Computed values

| Crystal | Symmetry | System | Method | Remark | Result |
|---|---|---|---|---|---|
| LaPO4 | P6222 | at 300 K | r2SCAN | - | phonon frequency at 50% of cumulative κ_lat (grain size 100 nm) 63 cm⁻¹; phonon frequency at 90% of cumulative κ_lat (grain size 100 nm) 194 cm⁻¹ |
| cubic Ti8CN7 | No. 225 | - | r2SCAN | - | average linear CTE at 1000 K 9.4 ppm/°C; average linear CTE at 1300 K 9.6 ppm/°C |
| ScNbSi2O8 | I-4m2 | at 300 K | r2SCAN | - | phonon frequency at 50% of cumulative κ_lat (grain size 100 nm) 141 cm⁻¹; phonon frequency at 90% of cumulative κ_lat (grain size 100 nm) 341 cm⁻¹ |
| monoclinic NiNa2F5 | No. 15 | - | r²SCAN+U | - | F a-axis RMS displacement at 298 K 0.147 Å; F rms displacement from equilibrium along b, ⟨u_b²⟩^(1/2), at 298 K 0.141 Å; root-mean-square displacement of fluorine along the c axis at 298 K 0.146 Å |
| tetragonal AlHf2 | No. 140 | - | PBEsol + SOC | - | highest phonon energy ħω_max 53 meV |
| tetragonal potassium tetrabromopalladate | No. 123 | - | r²SCAN and r²SCAN+rVV10 | - | high-frequency dielectric constant 3.07; ionic contribution to the dielectric constant 1.90; refractive index 1.75; birefringence 0.227; sub-gap reflectivity R 0.075; electronic contribution to the polarizability 22.2 Å³ per formula unit |
| tetragonal Ga2MgGeN4 | No. 121 | - | r2SCAN | signs depend on the cell's orientation | SHG tensor component d14 -5.02 pm/V |
| orthorhombic Ti5Ge4 | No. 62 | T = 600 K | r2SCAN | - | median MFP of heat-carrying phonons 18 nm; median phonon group velocity (heat-carrying modes) 3.3 km s⁻¹; median lifetime of the phonons responsible for heat conduction 5.0 ps |